NiAl (Pm-3m), F at a vacancy of Ni near Ni on Al's site by DFT-r2SCAN (remark: not checked against measurements) -> formation energy relative to that of off-center F on Al's site -0.63 eV